compound  space group  functional  volume [Å³/atom]
Mg2ScSbN4  Pmn21  SevenNet-l3i5+D3(BJ) (machine-learned potential)  13.5
MgCu2SiS2TeSe  P1  DFT (PBEsol)  21.0